Simulation summary

4H-SiC, pair made of Cl at the C position and Ga at the Si position, 4H polytype, charge +1, spin 1/2, on the hexagonal site of C and the hexagonal site of Si, about Cs symmetry, nucleus: Si with 4 C at 1.89 to 1.91 Å and 1 Si at 2.63 Å, 2.63 Å from the atom with the most spin by hybrid DFT (HSE06) (remark: the isotropic part lacks core polarization) => isotropic ²⁹Si hyperfine coupling a 4.52 MHz, axial ²⁹Si hyperfine coupling b (A∥ = a + 2b) -1.29 MHz
Si, pair made of Pt at a substitutional site and the Na interstitial, charge 0, spin 1/2, about C1 symmetry, nucleus: Si with 4 Si at 2.33 to 2.36 Å, 3.96 Å from the atom with the most spin by PBEsol on HSE06 geometries (remark: the ground state is unsure; the isotropic part lacks core polarization) => isotropic ²⁹Si hyperfine coupling a -16.7 MHz, axial ²⁹Si hyperfine coupling b (A∥ = a + 2b) -2.77 MHz